Calculated properties

PET-OMat-S (machine-learned potential) gives the Ta-Mo-Cr compound Ta<sub>4</sub>MoCr (space group P4/mmm) a cell volume per atom of 16.7 Å^3/atom.
hybrid DFT (HSE06) gives a neutral Pt-on-Hf antisite in Hf2Pt9Ga (space group P4/mmm) (24-atom cell, from the pure elements) (remark: doubtful: it includes the strain energy of another functional's geometry) an energy of formation of 5.71 eV.
hybrid DFT (HSE06) predicts that neutral antisite As on the Ga sublattice (As<sub>Ga</sub>) (site 3 of 3) in Al4 As5 Ga3 P2 (space group R3m) (56-atom cell, chemical potentials of the pure elements) (remark: doubtful: it includes the strain energy of another functional's geometry) has an energy of formation of 2.56 eV.
HSEsol gives a (0001) thin film of dihafnium selenide (Hf<sub>2</sub>Se) (approximately 12 Å thick) (remark: doubtful: this k-mesh is coarse for a metal) a work function of 4.28 eV.
MACE-MPA-0+D3(BJ) (machine-learned potential) predicts that a neutral missing O atom (v<sub>O</sub>) (site 3 of 4) in ordered Mg<sub>0.125</sub>Zn<sub>0.875</sub>O (space group C2) (32-atom cell, chemical potentials of the pure elements) has an energy of formation of 4.78 eV.
HSEsol predicts that Hf<sub>3</sub>Ni<sub>2</sub>Ge<sub>3</sub> (hafnium nickel germanide) (space group Cmcm) has a mean density of states in a window of roughly ±0.4 eV centred on E<sub>F</sub> of 0.364 states/eV per atom.
DFT (r2SCAN) gives the (101) surface of Zr-W-Mo compound ZrW<sub>4</sub>Mo<sub>5</sub> (space group P4/mmm) (film thickness 9.3 Å) an average nearest-neighbor distance of 2.640 Å, a vertical distance between the film's topmost and bottommost nuclei of 8.479 Å and a minimum interatomic distance of 2.514 Å.
HISS gives the (001) surface of ordered Sn<sub>0.5</sub>Ge<sub>0.5</sub>O<sub>2</sub> (space group Pmmm) (film thickness 9.8 Å) an ionisation energy of 8.55 eV.
DFT (r2SCAN) gives a Zn-for-Cd substitution (Zn<sub>Cd</sub>) in CsAgCdTe<sub>2</sub> (cesium silver cadmium telluride) (space group I-4m2) (1/5 substitution) a substitution energy E<sub>sub</sub> of 0.19 eV.
DFT (r2SCAN) predicts that neutral antisite Al on the In sublattice (Al<sub>In</sub>) (site 3 of 3) in In<sub>3</sub>Ga<sub>4</sub>AlAs<sub>8</sub> (indium gallium aluminum arsenide) (space group Amm2) (periodic cell with 32 atoms) has an average outward displacement of the defect's nearest neighbors of -0.127 Å and a largest displacement of a host atom of 0.129 Å.
rev-vdW-DF2 gives a sheet of Re2SeTe3 (space group P-1) (1 layer) a calculated bandgap of 0.98 eV.
When undoped Pb5Ge3O11 (P3) is measured, the band gap is 3.2 eV (single crystal, approximate). DFT (LDA) predicts that a Sb-for-Pb substitution (Sb<sub>Pb</sub>) (site 7 of 9) in lead germanate (Pb<sub>5</sub>Ge<sub>3</sub>O<sub>11</sub>) (space group P3) (1/15 substitution) has a calculated width of the largest electronic gap close to E<sub>F</sub> of 1.880 eV and a calculated energy of the lowest unoccupied state relative to the highest occupied state of 0.000 eV.
optB88-vdW predicts that a 2D slab of ZrSnPtS<sub>6</sub> (zirconium tin platinum sulfide) (space group Cm) (2 layers thick) has a CBM depth below vacuum of 5.44 eV.
PBEsol+DMFT gives MnFe<sub>3</sub>B<sub>4</sub> (manganese iron boride) (space group Pmm2) a largest local d moment surviving at long times in the paramagnet of 1.055 μ_B and an instantaneous d-shell moment (maximum over sites) of 2.127 μ_B.
DFT (r2SCAN) gives an Al-for-Si substitution (Al<sub>Si</sub>) in Ca1 Ge1 Pd2 Si1 (space group I4mm) (1/5 substitution) a mean density of states in a window of roughly ±0.4 eV centred on E<sub>F</sub> of 0.490 states/eV per atom.
MVS gives the (100) surface of S2 Se1 Y2 (space group Immm) (film thickness 12.0 Å) a calculated bandgap of 2.06 eV.
HISS gives the (11-20) surface of CoOsF<sub>6</sub> (cobalt osmium fluoride) (space group R-3) (film thickness 5.2 Å) a largest atomic spin magnetic moment of 2.620 μ_B.
In experiments on Mg2Ga (P-62c), the formation enthalpy is -27.2 kJ/mol (derived from measured fusion and liquid mixing enthalpies, fusion and mixing calorimetry). hybrid DFT (HSE06) predicts that Mg2Ga (space group P63/mmc) (remark: doubtful: it includes the strain energy of another functional's geometry) has a heat of formation of -0.04 eV/atom.
PBEsol+DMFT gives a Ni-for-Ag substitution (Ni<sub>Ag</sub>) in silver indium selenide (AgInSe<sub>2</sub>) (space group R-3m) (1/7 substitution) a largest local d moment surviving at long times in the paramagnet of 0.843 μ_B and an instantaneous d-shell moment (maximum over sites) of 1.010 μ_B.
DFT (LDA) gives the Ba-Ga-Al compound BaGa<sub>4</sub>Al<sub>3</sub> (space group P4/mmm) a heat of formation of -0.27 eV/atom.
SG4 predicts that Bi1 Ga2 Hf3 Ni4 Sb1 Zr1 (space group C2) (remark: doubtful) has a CBM effective mass of 0.52 m0.
PET-MAD-S 1.6 (machine-learned potential) gives ordered Cs<sub>0.4</sub>Li<sub>0.6</sub>At (space group C2/m) (remark: doubtful: it relaxed to a cell whose proportions differ from the given one's by over 8%) a wavenumber of the lowest-lying optical phonon at the Brillouin zone centre (negative if imaginary) of -51.77 1/cm.
PET-OMat-S (machine-learned potential) predicts that Mg2Y2Rh4SnSi3 (space group Cm) has a cell volume per atom of 17.8 Å^3/atom.
hybrid DFT (HSE06) predicts that a neutral missing Sr atom (v<sub>Sr</sub>) in LiSr<sub>4</sub>Fe<sub>3</sub>O<sub>12</sub> (lithium strontium iron oxide) (space group Im-3m) (40-atom cell, chemical potentials of the pure elements) (remark: doubtful: it includes the strain energy of another functional's geometry) has an energy of formation of 10.58 eV.